With M08-SO, we obtain for FH2K2Rb (I4/mmm) a calculated smallest direct gap of 6.784 eV. Calculations on GaAlN2 (P-4m2) with QSGW (remark: doubtful: the differences between the cells may be largely numerical noise or rounding) yield a calculated smallest direct gap of 5.037 eV. With B3LYP, we obtain for O3ScY (P2_1/m) a calculated smallest direct gap of 5.287 eV. Calculations on C3Ga4 (R-3m) with mBJ yield a calculated smallest direct gap of 1.743 eV.